First-principles data

Ti3GeO8 (P3m1) by hybrid DFT (HSE06) (remark: doubtful: it includes the strain energy of another functional's geometry) => alloy formation enthalpy from the P63/mmc parent compounds TiO2 and GeO2 -25.63 meV/atom
TiGe3O8 (P3m1) by DFT (LDA) (remark: doubtful: the cell and its end members may not have kept one structure) => alloy formation enthalpy from the P63/mmc parent compounds TiO2 and GeO2 -21.87 meV/atom